{"compound": "Br-terminated Ge(100)-(2×1) (one Br per dimer atom)", "system": "etch step (*Ge)GeBr3 + HBr(g) → *GeH + GeBr4(g) (HBr breaking the last Ge-Ge back bond; once the site has reacted with 2 HBr), 1.28 nm² cell", "method": "HSE06-D3(BJ)//r²SCAN+rVV10", "remark": "includes the strain of a crowded layer; its k-points omit Γ, so the gap may be too wide; the saddle covers only a later part of the step", "calculated HOMO–LUMO gap of the thin slab at the transition state, including surface states [eV]": 1.17}
{"compound": "SiO2(0001) (α-quartz, bare, siloxane termination)", "system": "reaction NH3 → NH2* + H* (dissociative adsorption), 1.44 nm² cell", "method": "r²SCAN+rVV10", "remark": "another bond may react more easily; may be largely strain; one edge is a state of the slab's back", "calculated electronic gap of the thin slab model with its surface states after reaction and before any product desorbs [eV]": 5.61}